Relaxed structures from a DFT study of the Al vacancy at the perfect basal screw dislocation in AlN (P63mc)

They can include metastable forms and reference structures, such as a clean host or a free molecule. Learned potentials proposed many of the starting structures, and made any amorphous part.

The defect in the dipole's cell (Al287N288, charge -1, net moment 2 μB), relaxed in r2SCAN:
575
Lattice="16.2484 -14.9327 1.5532 16.1962 14.9327 -1.5536 0 0 12.4276" pbc="T T T"
N 22.729 7.16 -0.674
Al 10.133 7.752 -0.586
Al 20.936 7.759 -0.494
N 20.938 9.661 -0.464
N 20.93 4.705 -0.396
Al 11.942 5.277 -0.387
N 11.931 7.169 -0.434
N 17.323 7.181 -0.376
Al 15.529 7.767 -0.363
N 15.531 9.662 -0.357
Al 11.935 10.237 -0.437
Al 17.325 10.253 -0.358
Al 20.924 2.805 -0.267
N 15.535 4.689 -0.288
Al 17.327 5.284 -0.307
N 17.324 12.149 -0.285
Al 15.53 12.739 -0.253
N 11.927 2.187 -0.17
N 17.322 2.203 -0.144
Al 15.533 2.791 -0.146
N 15.567 -0.293 0.106
N 20.973 -0.3 0.136
Al 17.358 0.305 0.074
Al 22.746 0.316 0.142
Al 11.961 0.285 0.15
N 3.775 2.197 0.186
Al 29.061 2.796 0.191
N 11.965 -2.801 0.35
Al 15.568 -2.192 0.256
N 10.202 -0.313 0.345
Al 20.982 -2.198 0.373
N 25.429 2.181 0.367
Al 10.178 -2.199 0.495
Al 7.441 2.786 0.523
N 10.164 -5.277 0.615
Al 22.768 -4.674 0.644
N 22.759 -2.789 0.637
N 7.439 4.68 0.588
Al 25.448 5.264 0.595
Al 6.535 -4.681 0.92
N 23.663 4.68 0.943
Al 23.644 7.756 0.853
N 26.393 -5.293 0.957
N 6.522 -2.779 0.954
Al 23.674 2.775 0.992
Al 9.225 5.267 0.957
N 9.215 7.162 0.951
Al 26.412 -2.209 1.092
N 20.02 7.186 1.076
Al 12.833 7.762 1.128
N 12.839 9.652 1.125
Al 20.025 10.248 1.106
N 28.202 -2.808 1.22
Al 4.731 -2.205 1.169
N 9.178 2.181 1.233
N 12.844 4.683 1.193
Al 14.636 5.28 1.25
Al 20.023 5.291 1.156
N 14.629 7.175 1.192
Al 18.225 7.77 1.169
N 18.227 9.666 1.186
Al 14.628 10.25 1.199
N 26.472 -0.328 1.294
Al 6.481 0.32 1.304
N 20.005 2.205 1.33
N 18.229 4.699 1.253
N 14.634 12.145 1.285
Al 18.223 12.737 1.277
N 4.72 -0.306 1.375
Al 28.205 0.293 1.437
N 14.626 2.195 1.424
Al 12.839 2.789 1.369
Al 18.224 2.799 1.385
N 31.785 -0.295 1.453
Al 1.122 0.301 1.468
Al 14.657 0.295 1.64
Al 20.059 0.312 1.645
N 14.658 -12.733 1.679
Al 18.243 -12.135 1.702
N 12.877 -0.304 1.719
N 18.265 -0.288 1.651
N 28.166 2.197 1.737
N 18.259 -10.237 1.843
N 14.664 -2.787 1.826
Al 18.267 -2.187 1.823
Al 4.683 2.805 1.783
N 12.875 -10.24 1.915
Al 14.665 -9.651 1.853
Al 20.05 -9.64 1.932
N 14.662 -7.754 1.914
Al 18.259 -7.158 1.932
N 18.263 -5.264 1.918
Al 14.664 -4.683 1.91
N 20.055 -2.777 1.931
Al 12.871 -2.201 1.874
Al 9.223 0.268 1.891
N 6.436 2.171 1.942
Al 26.381 2.797 1.906
N 20.052 -7.749 2.022
Al 12.864 -7.17 1.981
N 12.87 -5.276 1.992
Al 20.062 -4.672 1.996
N 23.762 -0.3 2.032
N 9.239 -2.782 2.093
N 26.383 4.691 2.107
Al 6.506 5.271 2.131
N 9.243 -7.763 2.162
Al 23.671 -7.171 2.248
N 23.681 -5.276 2.224
Al 9.249 -4.685 2.183
Al 23.691 -2.175 2.197
N 7.455 -5.27 2.448
N 22.727 7.175 2.431
Al 25.474 -4.685 2.489
Al 7.456 -2.194 2.495
Al 22.73 5.271 2.501
Al 10.129 7.762 2.521
N 25.471 -2.795 2.597
N 10.153 4.678 2.557
Al 20.933 7.766 2.612
N 20.937 9.666 2.642
N 3.819 -2.786 2.723
N 7.504 -0.3 2.708
N 22.665 2.193 2.674
N 20.928 4.713 2.709
Al 11.94 5.28 2.72
N 11.926 7.174 2.674
N 17.321 7.183 2.73
Al 15.527 7.769 2.745
Al 11.927 10.245 2.67
Al 17.323 10.255 2.749
Al 29.088 -2.197 2.803
Al 25.448 0.27 2.815
Al 10.151 2.792 2.776
Al 20.911 2.812 2.844
N 15.533 4.691 2.818
Al 17.325 5.287 2.798
N 15.529 9.664 2.752
N 17.319 12.151 2.823
N 11.926 2.187 2.937
Al 15.524 12.741 2.857
N 2.025 -0.296 2.997
N 29.108 -0.301 2.975
Al 3.807 0.307 2.979
Al 30.879 0.299 3.028
N 17.315 2.203 2.961
Al 15.528 2.792 2.96
N 17.347 -12.734 3.233
Al 15.558 -12.139 3.248
N 15.562 -0.294 3.21
Al 17.35 0.304 3.175
N 20.947 -0.292 3.263
Al 11.96 0.285 3.256
N 3.775 2.198 3.294
Al 29.068 2.796 3.3
N 15.568 -10.241 3.391
Al 17.358 -9.645 3.404
N 17.357 -2.779 3.385
Al 15.565 -2.192 3.362
Al 22.709 0.341 3.368
N 25.411 2.197 3.444
N 20.958 -10.231 3.486
Al 11.971 -9.649 3.496
N 11.959 -7.751 3.544
N 17.358 -7.751 3.477
Al 15.563 -7.163 3.467
N 15.566 -5.269 3.465
Al 17.362 -4.674 3.462
N 11.966 -2.799 3.456
Al 20.965 -2.189 3.488
N 10.201 -0.312 3.451
Al 20.962 -7.16 3.594
N 20.967 -5.265 3.57
Al 11.964 -4.692 3.552
Al 10.179 -2.198 3.601
Al 7.442 2.787 3.63
Al 10.16 -7.17 3.697
N 10.166 -5.27 3.721
Al 22.762 -4.665 3.749
N 22.749 -2.771 3.736
N 7.439 4.681 3.694
Al 25.452 5.282 3.698
N 22.754 -7.764 3.776
Al 6.535 -4.676 4.026
N 23.664 4.706 4.042
Al 23.644 7.768 3.959
N 26.383 -5.278 4.062
N 6.522 -2.776 4.06
Al 23.666 2.809 4.09
Al 9.224 5.272 4.063
N 9.212 7.17 4.058
Al 26.392 -2.187 4.195
N 20.017 7.192 4.181
Al 12.829 7.768 4.235
N 12.831 9.66 4.232
Al 20.024 10.252 4.213
N 28.181 -2.797 4.326
Al 4.731 -2.203 4.276
N 9.178 2.18 4.34
N 12.842 4.686 4.299
Al 20.016 5.298 4.261
N 14.625 7.179 4.298
Al 18.223 7.773 4.275
N 18.227 9.668 4.292
Al 14.622 10.254 4.307
N 26.418 -0.303 4.37
Al 6.482 0.32 4.41
N 19.988 2.214 4.436
N 18.223 4.704 4.358
Al 14.632 5.283 4.356
N 14.62 12.15 4.393
Al 18.224 12.739 4.383
N 4.721 -0.305 4.481
Al 28.172 0.296 4.536
N 14.621 2.196 4.53
Al 12.835 2.791 4.476
Al 18.211 2.804 4.49
N 31.775 -0.294 4.566
Al 1.116 0.301 4.578
Al 14.651 0.295 4.744
N 14.661 -12.733 4.787
Al 18.242 -12.135 4.811
N 12.873 -0.304 4.825
N 18.244 -0.289 4.756
Al 20.026 0.322 4.756
N 28.154 2.199 4.837
N 14.663 -2.788 4.932
Al 18.258 -2.188 4.932
Al 4.683 2.805 4.89
N 12.88 -10.24 5.023
N 18.259 -10.237 4.951
Al 14.669 -9.65 4.961
Al 20.05 -9.639 5.039
N 14.663 -7.754 5.021
Al 18.258 -7.159 5.04
N 18.261 -5.265 5.026
Al 14.664 -4.683 5.017
N 20.046 -2.778 5.04
Al 12.871 -2.2 4.981
Al 9.224 0.267 4.999
N 6.436 2.171 5.049
Al 26.375 2.806 4.997
N 20.051 -7.748 5.129
Al 12.867 -7.167 5.09
N 12.871 -5.274 5.1
Al 20.058 -4.671 5.106
N 23.717 -0.28 5.102
N 9.24 -2.779 5.2
N 26.384 4.698 5.204
Al 6.506 5.271 5.237
N 9.244 -7.749 5.267
N 23.673 -5.262 5.332
Al 9.251 -4.681 5.29
Al 23.671 -2.167 5.307
Al 23.668 -7.162 5.357
N 22.723 7.193 5.533
N 7.456 -5.261 5.554
Al 25.465 -4.67 5.596
Al 7.456 -2.195 5.603
Al 22.725 5.297 5.598
Al 10.125 7.771 5.628
N 25.453 -2.777 5.699
N 22.656 2.211 5.733
N 10.153 4.678 5.662
Al 20.928 7.772 5.718
N 20.934 9.67 5.748
N 3.819 -2.784 5.829
N 7.504 -0.3 5.815
N 20.926 4.725 5.812
Al 11.938 5.283 5.827
N 11.922 7.178 5.78
N 17.32 7.186 5.836
Al 11.919 10.253 5.779
Al 29.068 -2.191 5.912
Al 25.418 0.294 5.923
Al 10.151 2.792 5.882
Al 20.904 2.827 5.941
N 15.529 4.693 5.923
Al 17.32 5.291 5.904
Al 15.526 7.771 5.85
N 15.529 9.665 5.855
Al 17.323 10.255 5.855
N 17.32 12.152 5.928
N 11.926 2.187 6.045
Al 15.526 12.742 5.959
N 2.026 -0.296 6.101
N 29.068 -0.295 6.085
Al 3.807 0.307 6.085
Al 30.855 0.296 6.137
N 17.304 2.205 6.065
Al 15.52 2.795 6.066
N 17.344 -12.734 6.341
N 15.549 -0.295 6.315
N 20.93 -0.284 6.348
Al 17.331 0.307 6.278
Al 15.554 -12.141 6.359
Al 11.961 0.285 6.365
N 3.775 2.198 6.401
Al 29.051 2.788 6.411
N 15.566 -10.243 6.501
Al 17.357 -9.647 6.512
N 17.352 -2.783 6.493
Al 15.562 -2.193 6.47
Al 22.677 0.38 6.48
N 25.401 2.214 6.524
N 20.958 -10.231 6.593
Al 11.973 -9.649 6.601
N 17.356 -7.752 6.584
Al 15.562 -7.165 6.576
N 15.564 -5.27 6.573
Al 17.359 -4.676 6.57
N 11.967 -2.799 6.564
Al 20.953 -2.179 6.599
N 10.202 -0.313 6.559
N 11.96 -7.751 6.65
Al 20.963 -7.161 6.7
N 20.969 -5.266 6.676
Al 11.965 -4.692 6.661
Al 10.179 -2.199 6.71
Al 7.441 2.785 6.736
Al 10.162 -7.166 6.805
N 10.167 -5.267 6.829
N 7.438 4.679 6.8
Al 25.459 5.283 6.802
N 22.753 -7.765 6.882
Al 22.759 -4.651 6.863
N 22.74 -2.751 6.853
Al 6.536 -4.679 7.136
Al 23.669 2.857 7.13
N 23.672 4.744 7.119
Al 23.642 7.751 7.074
N 26.374 -5.265 7.169
N 6.523 -2.778 7.169
Al 9.223 5.27 7.168
N 9.211 7.166 7.161
Al 26.36 -2.172 7.312
N 20.016 7.194 7.288
Al 12.831 7.768 7.339
N 12.836 9.659 7.331
Al 20.024 10.249 7.322
N 28.16 -2.786 7.437
Al 4.731 -2.205 7.383
N 9.178 2.18 7.447
N 12.843 4.685 7.405
Al 20.013 5.3 7.368
N 14.627 7.178 7.405
Al 18.222 7.773 7.382
N 18.226 9.669 7.399
Al 14.627 10.253 7.411
N 26.339 -0.292 7.503
Al 6.482 0.319 7.518
N 19.972 2.214 7.522
N 18.218 4.705 7.461
Al 14.634 5.282 7.464
N 14.629 12.147 7.495
Al 18.224 12.738 7.489
N 4.721 -0.306 7.588
N 14.624 2.196 7.641
Al 12.837 2.791 7.584
Al 18.202 2.807 7.593
N 31.779 -0.294 7.662
Al 1.117 0.301 7.68
Al 28.124 0.289 7.661
N 18.224 -0.291 7.848
Al 20.007 0.331 7.832
N 14.648 -12.735 7.895
Al 18.242 -12.135 7.918
N 12.875 -0.304 7.934
Al 14.655 0.295 7.857
N 28.134 2.192 7.949
N 14.663 -2.788 8.042
Al 18.26 -2.188 8.038
Al 4.683 2.804 7.996
N 12.872 -10.246 8.132
N 18.259 -10.237 8.058
Al 14.663 -9.653 8.069
Al 20.05 -9.64 8.146
N 14.66 -7.756 8.129
Al 18.256 -7.162 8.147
N 18.257 -5.27 8.133
Al 14.663 -4.683 8.126
N 20.04 -2.797 8.142
Al 12.871 -2.2 8.09
N 23.722 -0.195 8.104
Al 9.224 0.267 8.106
Al 26.343 2.766 8.118
N 20.051 -7.748 8.236
Al 12.864 -7.171 8.2
N 12.869 -5.276 8.209
Al 20.055 -4.681 8.211
N 6.437 2.171 8.156
N 9.239 -2.783 8.309
N 26.366 4.669 8.318
Al 6.506 5.27 8.343
N 9.25 -7.749 8.373
N 23.671 -5.265 8.437
Al 9.249 -4.687 8.4
Al 23.622 -2.111 8.449
Al 23.667 -7.163 8.462
N 22.724 7.156 8.648
N 7.454 -5.271 8.665
Al 25.454 -4.655 8.706
Al 7.456 -2.196 8.711
N 22.677 2.42 8.704
Al 22.725 5.23 8.717
Al 10.13 7.762 8.727
N 25.424 -2.751 8.821
N 10.154 4.677 8.768
Al 20.934 7.756 8.828
N 3.819 -2.786 8.937
N 7.504 -0.301 8.922
N 20.905 4.719 8.919
Al 11.94 5.28 8.933
N 11.927 7.173 8.885
N 17.322 7.183 8.945
N 20.937 9.661 8.856
Al 11.931 10.246 8.881
Al 29.081 -2.191 9.012
Al 10.151 2.792 8.989
Al 20.899 2.804 9.024
N 15.534 4.69 9.031
Al 17.326 5.287 9.014
Al 15.528 7.769 8.958
N 15.531 9.663 8.962
Al 17.324 10.254 8.963
N 17.323 12.151 9.035
Al 15.529 12.741 9.065
N 2.026 -0.296 9.206
N 29.098 -0.297 9.168
Al 3.807 0.306 9.191
Al 25.296 0.291 9.187
Al 30.87 0.299 9.232
N 11.927 2.186 9.152
N 17.318 2.203 9.178
Al 15.53 2.792 9.177
N 17.342 -12.734 9.447
N 15.562 -0.294 9.428
N 20.773 -0.35 9.397
Al 17.353 0.303 9.394
Al 15.552 -12.14 9.462
Al 11.961 0.285 9.472
N 3.775 2.197 9.507
Al 29.051 2.793 9.511
N 15.565 -10.243 9.607
Al 17.356 -9.648 9.619
N 17.357 -2.778 9.604
Al 15.566 -2.191 9.578
N 20.957 -10.232 9.699
Al 11.957 -9.661 9.711
N 17.356 -7.754 9.692
Al 15.562 -7.165 9.683
N 15.565 -5.27 9.681
Al 17.361 -4.674 9.677
N 11.965 -2.801 9.672
Al 20.97 -2.191 9.7
N 10.202 -0.314 9.666
N 25.388 2.177 9.682
N 11.954 -7.76 9.759
Al 20.963 -7.162 9.808
N 20.967 -5.269 9.784
Al 11.962 -4.694 9.769
Al 10.178 -2.2 9.817
Al 7.442 2.785 9.843
Al 10.157 -7.176 9.918
N 10.165 -5.274 9.94
N 7.439 4.679 9.907
Al 25.428 5.243 9.916
N 22.753 -7.767 9.987
Al 22.76 -4.659 9.968
N 22.742 -2.765 9.971
Al 6.535 -4.682 10.243
Al 23.64 7.748 10.174
N 26.387 -5.279 10.259
N 6.522 -2.779 10.276
Al 23.613 2.667 10.275
N 23.648 4.64 10.26
Al 9.225 5.269 10.275
N 9.217 7.166 10.268
Al 26.403 -2.18 10.421
N 20.018 7.186 10.4
Al 12.834 7.762 10.447
N 12.839 9.652 10.44
Al 20.026 10.246 10.428
N 28.194 -2.801 10.536
Al 4.731 -2.205 10.491
N 12.845 4.683 10.512
Al 20.02 5.289 10.48
N 14.629 7.175 10.512
Al 18.226 7.769 10.491
N 18.227 9.666 10.507
Al 14.629 10.251 10.518
N 26.473 -0.306 10.589
Al 6.481 0.319 10.624
N 9.178 2.18 10.554
N 20.015 2.216 10.644
N 18.225 4.699 10.574
Al 14.636 5.28 10.571
N 14.636 12.145 10.603
Al 18.225 12.736 10.597
N 4.721 -0.306 10.695
Al 28.199 0.299 10.746
N 14.627 2.195 10.748
Al 12.839 2.789 10.69
Al 18.228 2.798 10.704
N 31.782 -0.293 10.767
Al 1.12 0.3 10.786
N 14.649 -12.733 10.999
Al 18.242 -12.136 11.023
N 12.878 -0.304 11.041
N 18.264 -0.282 10.975
Al 14.658 0.295 10.963
Al 20.073 0.329 10.959
N 14.664 -2.787 11.148
Al 18.27 -2.182 11.145
N 28.151 2.202 11.056
Al 4.683 2.804 11.103
N 12.872 -10.244 11.236
N 18.259 -10.238 11.164
Al 14.662 -9.652 11.174
N 14.66 -7.756 11.235
N 18.261 -5.267 11.24
Al 14.663 -4.683 11.232
Al 12.871 -2.201 11.196
Al 9.223 0.267 11.212
Al 26.353 2.783 11.233
Al 20.05 -9.641 11.253
N 20.051 -7.75 11.343
Al 12.863 -7.173 11.304
Al 18.258 -7.16 11.253
N 12.87 -5.278 11.314
Al 20.059 -4.676 11.319
N 20.05 -2.786 11.258
N 6.437 2.171 11.262
N 9.238 -2.783 11.415
N 26.372 4.679 11.427
N 9.237 -7.775 11.482
N 23.683 -5.275 11.54
Al 9.248 -4.686 11.506
Al 23.731 -2.186 11.543
N 23.95 -0.381 11.457
Al 6.506 5.269 11.451
Al 23.67 -7.17 11.566
N 7.454 -5.274 11.77
Al 25.485 -4.699 11.81
Al 7.455 -2.195 11.817
Al 22.735 5.246 11.819
N 25.508 -2.831 11.924
N 10.154 4.677 11.876
N 3.82 -2.788 12.044
N 7.504 -0.3 12.029
N 22.675 2.17 11.984
Al 29.089 -2.196 12.119
Al 10.151 2.791 12.095
Al 25.513 0.243 12.194
N 2.026 -0.297 12.314
N 29.112 -0.299 12.286
Al 3.808 0.307 12.298
Al 30.882 0.299 12.344
N 17.344 -12.734 12.553
Al 15.554 -12.139 12.567
N 15.566 -10.242 12.712
Al 17.357 -9.646 12.725
N 17.359 -2.778 12.707
N 20.958 -10.232 12.806
Al 11.961 -9.658 12.815
N 17.357 -7.752 12.798
Al 15.562 -7.164 12.788
N 15.566 -5.269 12.787
Al 17.362 -4.673 12.782
N 11.955 -7.758 12.864
Al 20.963 -7.164 12.914
N 20.97 -5.27 12.891
Al 11.962 -4.695 12.873
Al 10.154 -7.18 13.017
N 22.755 -7.767 13.095
